First-principles data

* Pca2₁ Hf₀.₅Zr₀.₅O₂ with Ba on 6.25% and W on 6.25% of the cation sites, zero stress, single Hf₁₄Zr₁₄Ba₂W₂O₆₄ SQS, homogeneous polarization switching via the tetragonal phase: HSE06 on r2SCAN+rVV10 geometries (remark: not checked against measurements; the tetragonal structure is distorted) switching barrier 9.5 meV per formula unit
* bare NiSi (010) substrate (Pnma axes, b < a, c), surface Si atom (bonded to 4 Ni and Si, and to N of the adsorbate; 0.2 Å above the adsorbate-free surface's top heavy atom) beside intact adsorbed SiMe3(NHSiMe3), surface coverage 0.44 nm⁻²: r2SCAN on r2SCAN+rVV10 geometries (remark: the thin slab distorts; the surface is metastable, as it has a lower form; at best metastable, as a reacted form is lower) Bader charge of Si (ground state) 0.67 e, Bader charge of Si (with the core hole, counting its charge) -0.04 e
* clean rutile GeO₂(110), ordered monolayer of the amine C12H27N (R-NH2 → RNH2*, R = dodecyl), coverage 2.8 molecules nm⁻², 1 per surface cell: optB88-vdW on rev-vdW-DF2 geometries (remark: this kind of calculation missed its lab check; sensitive to the slab's thickness; such changes were mostly too negative) change in work function on coating (the step in the vacuum level, with no band bending) -2.76 eV
* H-free amorphous silicon oxycarbide with 9 at.% C (Si₄₂C₁₀O₆₄ model), reaction Si-O + CH3OH → Si-OCH3 + H-O of one molecule with one Si-O bond, representative scissile bond of 1.66 Å, attacked Si center bearing 3 O and 1 C, departing O 2-fold coordinated by Si with a bond angle of 129°: rev-vdW-DF2 on r2SCAN+rVV10 geometries (remark: barely checked against measurements; the glass is a bond-switching model; probably about 0.2 eV too low, to judge by coupled cluster on molecules) transition-state energy (relative to the free gas and the empty glass) 1.71 eV, activation barrier (from the molecule's lowest state beside the bond) 2.30 eV
* gaseous ScEt2(OH), name: diethyl(hydroxo)scandium: ωB97X-D3(BJ) Sc-C distance (center to ligand) 2.170 Å, Sc-O distance 1.879 Å, C-Sc-C angle 118 degrees, smallest C-Sc-O angle 119 degrees, largest C-Sc-O angle 120 degrees
* β-Si3N4(0001) with 6.0 NH2 and 6.0 NH per nm², reaction N-H* + ZrCp(NMe2)3 → N-Zr(NMe2)3* + CpH (first ligand exchange), 1.50 nm² cell: r2SCAN+rVV10 (remark: not checked against measurements) adsorption energy before reaction (negative if bound) -0.80 eV, reaction energy (from the separated reactants to the separated products) 0.49 eV, reaction energy (from the separated reactants to the separated products, at the best site found) 0.29 eV, reaction energy (from the separated reactants to the adsorbed products, before desorption) 0.33 eV, desorption energy of the gaseous product 0.16 eV
* unsaturated bond on a Si atom bonded to three O atoms, close to the interface of SiO₂ on Si₀.₅Ge₀.₅(001) strained to match Si, 3.6 Å into the amorphous SiO2 from interface 2, total charge 0, reaction: Si-H + NH3 → Si-NH2 + H2: r2SCAN + harmonic transition-state theory (remark: one path at one site in one model; the reactants have a lower arrangement; only H's modes are counted; no tunnelling; not checked against measurements) kinetic isotope effect on the forward rate, hydrogen over deuterium (at 125 °C) 4.9, kinetic isotope effect on the forward rate, hydrogen over deuterium (at 400 °C) 2.7
* a-InGaZnO (In:Ga:Zn = 1:2:1), In atom (bonded to 6 O at 2.12 to 2.61 Å), quenched structure 7, no defects: HSE06 on r2SCAN geometries (remark: such values missed their lab check, which had only other elements; a learned potential made the glass) quadrupole coupling C_Q of ¹¹⁵In 327 MHz
* Cu substituted for one Ti atom 4.2 Å below the TiN(100) surface: rev-vdW-DF2 height of Cu above the clean surface's top atoms -4.39 Å, displacement of Cu from the lattice site 0.15 Å, distance from Cu to the nearest N 2.07 Å, distance from Cu to the nearest Ti 2.89 Å, Bader charge of Cu 0.72 e, largest displacement of a host atom 0.12 Å
* a-InGaZnO (In:Ga:Zn = 4:1:1), O atom (bonded to 2 In and 1 Ga at 1.86 to 2.17 Å), quenched structure 7, no defects: DFT-r2SCAN (remark: such values missed their lab check; a learned potential made the glass) quadrupole coupling C_Q of ¹⁷O 5.73 MHz, field-gradient asymmetry η 0.20
* the reaction CH3CH2OH* + F* → CH3CH2O* + HF* on Ru(0001) precovered with 11.8 F per nm², 1.02 nm² cell: optB88-vdW//rev-vdW-DF2 (remark: the same calculation in rev-vdW-DF2 missed its lab check on clean surfaces' barriers; it binds differently on the clean surface) energy of the transition state less that on the clean surface, both relative to the gas 1.25 eV
* monoclinic ZrO₂ (P2₁/c, monoclinic), H at an interstitial site neighboring Ta at the Zr position (Hᵢ–Ta_Zr), charge +1, spin 1/2, about C1 symmetry, nucleus: Zr with 7 O at 2.05 to 2.28 Å, 3.43 Å from the atom with the most spin: r2SCAN on HSE06 geometries (remark: hardly checked against measurements for such a metal; this charge is never the stable one; the isotropic part is numerically unsure by about 3 MHz; the isotropic part lacks core polarization; in a test radical the isotropic part was over 25% off the all-electron value) isotropic ⁹¹Zr hyperfine coupling a -3.25 MHz
* Gd-doped antipolar orthorhombic Pbca Hf₀.₂₅Zr₀.₇₅O₂ with 6.25% Gd on the cation sites and 1.56% charge-compensating O vacancies on the O sites, σ = 0, single SQS configuration, Zr₂₃Hf₇Gd₂O₆₃: HSE06 on r2SCAN+rVV10 geometries (remark: not checked against measurements; 4f levels left out) calculated band gap (counting any defect levels) 5.0 eV
* cassiterite (SnO₂), missing O atom neighboring Sb at the Sn position (v_O–Sb_Sn), global-minimum configuration found for each charge state: DFT-HSE06 (remark: the pair may not be bound; not checked against measurements) change in formation energy at a hydrostatic volume change of -1.5% (charge +3, Fermi level at the valence band top) 14 meV, change in formation energy at a hydrostatic volume change of +1.5% (charge +3, Fermi level at the valence band top) -30 meV, change in formation energy at -2% biaxial strain in the (001) plane (charge +3, Fermi level at the valence band top) -96 meV, change in formation energy at +2% biaxial strain in the (001) plane (charge +3, Fermi level at the valence band top) -52 meV, change in formation energy at -1% strain under uniaxial stress along [100] (charge +3, Fermi level at the valence band top) -13 meV, change in formation energy at +1% strain under uniaxial stress along [100] (charge +3, Fermi level at the valence band top) -6 meV
* product complex of the gas-phase ligand exchange Pt(acac)2 + SiH2Cl2 → PtH(acac) + SiHCl2OC(CH3)(CHC(CH3)(O)), singlet; acac: acetylacetonate: ωB97X-D3(BJ) entropy at 298 K and 1 bar relative to the separated reactants -162.0 J/(mol K), Pt-Si distance (additional bond between the two reactants) 2.33 Å, Pt-Si Mayer bond order (additional bond between the two reactants) 0.82, Pt-H distance (additional bond between the two reactants) 1.65 Å, Pt-H Mayer bond order (additional bond between the two reactants) 0.54, total Hirshfeld charge on the first reactant's atoms 0.15 e
* gaseous WF, name: tungsten monofluoride: G0W0@ωB97X-D3(BJ)//ωB97X-D3(BJ) (remark: not checked against measurements) binding energy of occupied level 7 (counted from the highest, with levels of like energy grouped) 34.8 eV